Computed values

Ag2MgSr2 in #127 / r2SCAN meta-GGA / interband contribution to ε_2 at 0.5 eV: 58 / interband contribution to ε_2 at 0.75 eV: 38 / interband contribution to ε_2 at 1 eV: 36 / interband contribution to ε_2 at 1.25 eV: 23 / interband contribution to ε_2 at 1.5 eV: 16 / interband contribution to ε_2 at 2 eV: 6.4
As3La2Pt4Sb in #115 / r2SCAN meta-GGA / interband contribution to ε_2 at 3 eV: 12 / interband contribution to ε_2 at 5 eV: 8.6
HoPdZn in #189 / r2SCAN meta-GGA / interband contribution to ε_2 at 3 eV: 10 / interband contribution to ε_2 at 5 eV: 5.8
Al9La3Zn2 in #71 / r2SCAN meta-GGA / interband contribution to ε_2 at 3 eV: 17 / interband contribution to ε_2 at 5 eV: 7.0
BaSrAu2Sb2 in P-3m1 / r2SCAN+rVV10 / interband contribution to ε_2 at 0.5 eV: 12 / interband contribution to ε_2 at 0.75 eV: 10 / interband contribution to ε_2 at 1 eV: 7.2 / interband contribution to ε_2 at 1.25 eV: 6.2 / interband contribution to ε_2 at 1.5 eV: 9.2 / interband contribution to ε_2 at 2 eV: 18
SbZr8 in #139 / r2SCAN meta-GGA / interband contribution to ε_2 at 3 eV: 17 / interband contribution to ε_2 at 5 eV: 7.5
Sc3PdZn2 in P-3m1 / r2SCAN meta-GGA / interband contribution to ε_2 at 3 eV: 9.3 / interband contribution to ε_2 at 5 eV: 9.3
Au2Pt7Sr3 in #166 / r2SCAN meta-GGA / interband contribution to ε_2 at 3 eV: 11 / interband contribution to ε_2 at 5 eV: 5.3
YNi2Si2 in I4/mmm / r2SCAN meta-GGA / interband contribution to ε_2 at 3 eV: 9.9 / interband contribution to ε_2 at 5 eV: 7.8
AgGa2S4 in #111 / r2SCAN meta-GGA / interband contribution to ε_2 at 0.5 eV: 5.3 / interband contribution to ε_2 at 0.75 eV: 3.1 / interband contribution to ε_2 at 1 eV: 2.4 / interband contribution to ε_2 at 1.25 eV: 1.6 / interband contribution to ε_2 at 1.5 eV: 1.2 / interband contribution to ε_2 at 2 eV: 1.6
AlRhSc2 in #123 / r2SCAN meta-GGA / interband contribution to ε_2 at 3 eV: 13 / interband contribution to ε_2 at 5 eV: 10
YNiRhGa2 in P4/nmm / r2SCAN meta-GGA / interband contribution to ε_2 at 3 eV: 9.5 / interband contribution to ε_2 at 5 eV: 6.6